crystal; case; theory; remark; initial-state ΔBE(In 1s) vs. the In mean in the defect-free film [eV]; initial-state In 1s core-level shift (CLS) from the same atom's binding energy in the pristine structure [eV]
low-density amorphous InGaZnO₄ (4.75 g/cm³); "In atom (bonded to 5 O; 3.15 Å from the defect) at an O vacancy holding two H (charge 0; as two H on metals; the missing O was bonded to 2 In, 1 Ga and 1 Zn; nearest metals Zn at 2.0 Å, Ga at 2.4 Å, In at 2.5 Å, In at 2.5 Å and Ga at 3.3 Å)"; r²SCAN; "not checked against measurements; a learned potential made the glass; with the core hole its sign may differ"; -0.46; -0.02